DFT results

Calculations on Sn(Sb) (site 1 of 3) in ordered AlAs₀.₅Sb₀.₅ (space group Cm) (site fraction 1/8) with PBEsol yield a density of states within about 0.4 eV of the Fermi level of 0.332 states/eV per atom.
Calculations on V(Ir)× (site 1 of 2) in Ba1 Ir1 (space group P6₃/mmc) (cell size N_atoms = 32) with r²SCAN yield a mean outward shift of the defect site's first shell of neighbours of 0.194 Å and a largest shift of a host atom of 0.194 Å.
With MS2, we obtain for La2Ni2GeSi (space group P4mm) a density of states within about 0.4 eV of the Fermi level of 0.756 states/eV per atom.
Calculations on V(Se)× (site 3 of 3) in Hf1 Pt4 S4 Se6 (space group C2/m) (pure-element reservoirs, 30-atom supercell) with HSE06+D3(BJ) (remark: doubtful: it includes the strain energy of another functional's geometry) yield a defect formation energy of 2.67 eV.
Calculations on the (11-20) facet of Cd3 S1 Te2 (space group P3m1) (11.1 Å slab) with PBEsol yield an electron affinity of 4.16 eV.
Calculations on Cl(S) (site 6 of 7) in ordered WVS₃.₅Se₀.₅ (space group P3m1) (site fraction 1/21) with rVV10 yield a density of states within about 0.4 eV of the Fermi level of 0.263 states/eV per atom, a spin polarisation near the Fermi level of -37.16 %, a net spin moment of the cell of 4.36 μB and a largest spin moment on one atom of 0.789 μB.
Calculations on Ge(Si) in Ga1 Ir2 Ni4 Si1 (space group P-4m2) (site fraction 1/4) with r²SCAN yield a density of states within about 0.4 eV of the Fermi level of 0.736 states/eV per atom, a spin polarisation near the Fermi level of -50.19 %, a net spin moment of the cell of 10.49 μB and a largest spin moment on one atom of 0.819 μB.
With HSE06, we obtain for the (110) facet of Al5 Co1 Cu3 Ni1 (space group P4mm) (4.1 Å slab) (remark: doubtful) a work function of 4.67 eV.
With r²SCAN+rVV10, we obtain for the (101) facet of Au2 Sn1 Y2 (space group P4₂/mnm) (10.7 Å slab) a computed band gap of 0.00 eV.
With PBEsol, we obtain for Sr(La) in La1 Ru2 Si2 Y1 (space group P4mm) (25% Sr substitution) a density of states within about 0.4 eV of the Fermi level of 0.659 states/eV per atom.
Calculations on Cd(In) (site 2 of 2) in In3 Sc1 Se6 Y2 (space group C2/m) (site fraction 1/12) with PBEsol (remark: doubtful: the moment doesn't fit the electron count, so bands are partly filled on this k-mesh) yield a net spin moment of the cell of 0.746 μB and a largest spin moment on one atom of 0.230 μB.
Calculations on the (010) facet of F5 Rb2 Ti1 (space group Immm) (6.3 Å slab) with HSE06 yield a net moment of 0.12 μB per atom.